First-principles data

Ag₃Cu in No. 129, Zn-on-Ag substitution (site 3 of 3), substituted fraction x = 1/24 by HSE06 hybrid DFT -> substitution energy -0.26 eV
NbGe₂ (niobium digermanide) in No. 153, Mo-on-Nb substitution, substituted fraction x = 1/9 by GGA-PBEsol -> substitution energy 0.75 eV
Ta₂Pt in No. 140, Nb-on-Ta substitution, substituted fraction x = 1/16 by PET-OMat-S (machine-learned potential) -> substitution energy 0.08 eV
purple plague (gold dialuminide) in No. 225, Ge-on-Au substitution, substituted fraction x = 1/8 by rev-vdW-DF2 (remark: doubtful: it includes the strain energy of another functional's geometry) -> substitution energy 1.47 eV
Ba₂NH (barium hydride nitride) in No. 164, S-on-N substitution, substituted fraction x = 1/9 by r2SCAN meta-GGA -> substitution energy -1.58 eV
Sr2GeTe4 in Ama2, Sb substituting for Te (site 3 of 3), 1 in 16 by HSE06 hybrid DFT -> substitution energy 1.95 eV
TiPdTe₄ in No. 164, Zr-on-Ti substitution, substituted fraction x = 1/4 by HSE06 hybrid DFT (remark: doubtful: it includes the strain energy of another functional's geometry) -> substitution energy -0.71 eV
RbVP₂S₇ in No. 5, Sb-on-S substitution (site 2 of 4), substituted fraction x = 1/28 by GGA-PBEsol -> substitution energy 1.95 eV
InAlSb₂ in No. 160, Si-on-Al substitution (site 2 of 2), substituted fraction x = 1/8 by r2SCAN+rVV10 -> substitution energy 1.67 eV
Sn3Ge5SeTe7 in P1, Al substituting for Ge (site 5 of 5), 1 in 10 by MS1 (remark: doubtful: it includes the strain energy of another functional's geometry) -> substitution energy -0.19 eV
Ta₂Co in No. 140, Ge-on-Co substitution, substituted fraction x = 1/8 by HSE06 hybrid DFT -> substitution energy -1.19 eV
Si₂GeSn in No. 10, Sb-on-Si substitution (next to 1 Ge and 3 Si), substituted fraction x = 1/16 by HSE06 hybrid DFT (remark: doubtful) -> substitution energy 0.52 eV
tetragonal silver gallium disulfide, P-on-Ag substitution, substituted fraction x = 1/10 by GGA-PBEsol -> substitution energy 2.43 eV
Mg₂Cd₃Se₅ in No. 119, I-on-Se substitution (site 1 of 3), substituted fraction x = 1/25 by GGA-PBEsol -> substitution energy 0.88 eV
W₂Mo₇Pt₃ in No. 6, Ti-on-Mo substitution (site 3 of 4), substituted fraction x = 1/14 by r2SCAN meta-GGA -> substitution energy -0.66 eV
SrLa₂SnO₆ in No. 14, Al-on-Sn substitution, substituted fraction x = 1/4 by GGA-PBEsol -> substitution energy -1.32 eV
In₅Ga₂Sn₄ in No. 12, Pb-on-Sn substitution (8-fold site), substituted fraction x = 1/12 by GGA-PBEsol -> substitution energy 0.10 eV
MgCoF₅ in No. 15, Sb-on-Mg substitution, substituted fraction x = 1/8 by r2SCAN meta-GGA (remark: not the ground state) -> substitution energy 3.82 eV
rock-salt hafnium(III) nitride in No. 225, Cu-on-Hf substitution, substituted fraction x = 1/27 by r2SCAN+SOC (remark: doubtful: it includes the strain energy of another functional's geometry) -> substitution energy 3.34 eV
CsCl-type RhIn in Pm-3m, Mg substituting for In, 1 in 16 by r2SCAN+SOC -> substitution energy -0.70 eV
Hf₄GeSi in No. 124, Zr-on-Hf substitution, substituted fraction x = 1/16 by optPBE-vdW (remark: doubtful: it includes the strain energy of another functional's geometry) -> substitution energy -0.11 eV
NiAs-type aluminum monophosphide in No. 194, Sb-on-P substitution, substituted fraction x = 1/18 by GGA-PBEsol -> substitution energy 1.42 eV
In₂Ga₄P₅As in No. 146, N-on-P substitution (next to 4 Ga), substituted fraction x = 1/10 by GGA-PBEsol -> substitution energy 1.26 eV
Pd₃Au₄Bi in No. 139, Pt-on-Pd substitution (next to 8 Au and 4 Pd), substituted fraction x = 1/15 by r2SCAN+SOC (remark: doubtful: it includes the strain energy of another functional's geometry) -> substitution energy 0.38 eV